Simulation summary

Task: estimate the r2SCAN result for kesterite Cu2S4SnZn (-2.4% biaxial strain in (001), no Poisson relaxation).
Answer: nearest-neighbor distance averaged over all atoms 2.283 Å, distance from sulfur to the closest atom in its first coordination shell 2.259 Å and distance from sulfur to the furthest atom in its first coordination sphere 2.409 Å

Q: What does PBE+D3(BJ) give for ReSTe in P-3m1, trigonal (keeping the WSTe lattice)?
A: The nearest-neighbor distance averaged over all atoms is 2.504 Å and the ⟨dNN⟩ (Re site, 6-fold coordination) is 2.572 Å.

Q: What does rev-vdW-DF2 give for Ge2Se3Sn2Te in Pm, monoclinic (applied [010]–[001] shear of +3.38%)?
A: The nearest-neighbor distance averaged over all atoms is 2.685 Å, the distance from tellurium to the closest atom in its first coordination shell is 2.769 Å and the distance from tellurium to the furthest atom in its first coordination sphere is 2.959 Å.

Q: What does PBE give for rock-salt ScSe in Fm-3m (+2.4% uniaxial strain along [111], other dimensions held)?
A: The nearest-neighbor distance averaged over all atoms is 2.762 Å, the distance from selenium to the closest atom in its first coordination shell is 2.762 Å and the distance from selenium to the furthest atom in its first coordination sphere is 2.762 Å.

Q: What does PBEsol give for Hf3ZrO8 in Pmm2 (+2.25% biaxial strain in the (100) plane, other dimensions held)?
A: The nearest-neighbor distance averaged over all atoms is 2.060 Å, the distance from zirconium to the closest atom in its first coordination shell is 2.063 Å and the distance from zirconium to the furthest atom in its first coordination sphere is 2.087 Å.

Q: What does PBE give for NiRu3 in Cmc21, orthorhombic (ε = -3% along [001], all other strain components zero)?
A: The nearest-neighbor distance averaged over all atoms is 2.598 Å, the distance from nickel to the closest atom in its first coordination shell is 2.603 Å and the distance from nickel to the furthest atom in its first coordination sphere is 2.694 Å.

Task: estimate the PBE result for Cu2In in P63/mmc, hexagonal (keeping the Au2In lattice).
Answer: nearest-neighbor distance averaged over all atoms 2.834 Å and average first-shell bond length around the Cu site 3.070 Å

Task: estimate the PBE result for LaNaO6Zr2 in Imm2, orthorhombic (applied [010]–[001] shear of +1.8%).
Answer: nearest-neighbor distance averaged over all atoms 2.158 Å, distance from lanthanum to the closest atom in its first coordination shell 2.366 Å and distance from lanthanum to the furthest atom in its first coordination sphere 2.469 Å